Simulation summary

Formula	Space group	System	Functional	Density of electronic states g(E) within roughly 0.2 eV on either side of the Fermi level [states/eV per atom]	Energy difference ΔE with respect to the unstrained lattice [meV atom⁻¹]	Uniaxial stress (+ tensile, − compressive) [GPa]
Co2C	Pnnm	+2.4% uniaxial strain along [100], other dimensions held	GGA-PBEsol	1.015	5.979	8.683